monolayer Bi2Te3 on Sc(10-10) by r²SCAN+rVV10 with HSE06 band edges (remark: the sheet didn't stay whole; this method failed a lab check: a barrier's change between two contacts, against spectra) → electron barrier -0.624 eV, hole barrier 1.062 eV
Ba2IrAuGe [P4/nmm] by r²SCAN → quadrupole coupling size (Au) 325 MHz, highest NQR line (Au) 162 MHz
Sc3AgAu [#63], 197Au Mössbauer spectrum by r²SCAN → quadrupole splitting (Au) -0.57 mm/s, field gradient Vzz (Au) -5.40 ×10²¹ V/m², field gradient's asymmetry (Au) 0.16
Sr2MnHfS5 [#36] by r²SCAN → slowest magnon speed 0.36 km/s
YbRh6As4 [#187] by r²SCAN → lowest plasmon 20.88 eV, width of hyperbolic range 0.00 eV
strontium gallate [#14], antisite Ga on the Sr sublattice, 4e site at (0.22, 0.61, 0.23), most favorable growth conditions for the defect by r²SCAN with HSE06 band edges → formation energy with Fermi level at valence band top (charge +1) -0.42 eV
NbVAs2 [Pnma] by r²SCAN + SOC → magnetic anisotropy constant 0.24 MJ/m³, magnetic anisotropy energy 0.098 meV per magnetic atom
Ca2GaSbSe5 [Cmc21] by r²SCAN+rVV10 → rms displacement at 298 K (Sb, a) 0.094 Å, rms displacement at 298 K (Sb, b) 0.101 Å, rms displacement at 298 K (Sb, c) 0.116 Å, rms displacement at 298 K (Se, a) 0.099 Å, rms displacement at 298 K (Se, b) 0.112 Å, rms displacement at 298 K (Se, c) 0.107 Å
tetragonal NbAs (001) grown on cubic Ho2O3 (100) by r²SCAN+rVV10 (remark: this method failed a lab check: work of separation) → work of separation 0.69 J/m²
TiVMoPt [#216] by r²SCAN → spin wave stiffness 1000 meV Å², exchange stiffness 6.8 pJ/m
Pt2CuGa3 [#167] by r²SCAN → field gradient Vzz (Pt) -27.8 ×10²¹ V/m², field gradient's asymmetry (Pt) 0.00
CaRh2IrGa4 [#166] by r²SCAN → field gradient Vzz (Ir) -2.34 ×10²¹ V/m², field gradient's asymmetry (Ir) 0.00, quadrupole coupling size (Ir) 46.2 MHz
CaYCuS3 [#63], positive charge carriers (holes) by r²SCAN + SOC → highest power factor over relaxation time (with a coefficient of at least 100 microvolt per K, 300 K) 10 ×10¹⁰ W/(m K² s)
Co5Ir2 [C2/m] by r²SCAN + SOC → magnetic anisotropy constant 6.93 MJ/m³, magnetic anisotropy energy 0.74 meV per magnetic atom, magnetic anisotropy field 11 T, magnetic hardness parameter 1.86, bound on the energy product 503 kJ/m³
Cmce BaSiN2(010) on Pbca ZnAs(010) by r²SCAN+rVV10 with HSE06 band edges → valence offset (film less substrate) 0.38 eV, conduction offset (film less substrate) 3.60 eV
Ca5Co2N6 [#15] by r²SCAN → Neel temperature 97 K, mean field temperature 391 K, Curie Weiss temperature -601 K, magnon bandwidth 51 meV, fastest magnon speed 25 km/s, slowest magnon speed 6.5 km/s